DFT results

H2 Mn1 N1 Na3 (space group P4/nmm, No. 129)
functional: r2SCAN+rVV10
highest magnetic moment on any atom: 3.26 μ_B
spontaneous magnetization: 0.00 T
magnetic energy difference ΔE = E_other − E_FM (lowest-energy other order): -574 meV per magnetic atom